Calculated properties

Formula & Space group & System & Theory & Result \\
\hline
yttrium scandium oxide (Y$_3$ScO$_6$) & No. 206 & - & HSE06 hybrid DFT & calculated least direct gap 5.40 eV; calculated band gap with spin-orbit coupling 5.39 eV; density 4.81 g/cm³; energy above competing phases 28 meV/atom \\
As2O3 & P21 & Ge on As's site & r²SCAN+rVV10, against HSE06's band edges & defect's deepest level, from the nearer band edge 1.54 eV; defect's donor level, below the conduction-band bottom 3.06 eV; dopant acceptor level above the valence-band top 1.54 eV \\
ordered PbZr$_{0.125}$Ti$_{1.875}$O$_6$ & No. 8 & - & B3LYP & net magnetic moment 0.00 μB/atom \\
magnesium tin fluoride (MgSnF$_6$) & No. 148 & - & HSE06 hybrid DFT & calculated least direct gap 7.86 eV; calculated band gap with spin-orbit coupling 7.83 eV \\
Ni$_6$Zn$_5$Al intermetallic & No. 12 & - & r2SCAN meta-GGA & bulk modulus 171 GPa \\
strontium copper indium nitride (Sr$_8$Cu$_3$In$_4$N$_5$) & No. 71 & neutral N vacancy, N-rich & r2SCAN meta-GGA & formation energy 2.39 eV \\
Th$_5$As$_4$Te & No. 12 & - & r2SCAN meta-GGA & bulk modulus 99 GPa \\
ordered Mg$_{0.5}$Hg$_{0.5}$Te & No. 160 & C at an interstitial site & r²SCAN+rVV10, against HSE06's band edges & defect's donor level, below the conduction-band bottom 0.61 eV; defect's deepest level, from the nearer band edge 0.42 eV \\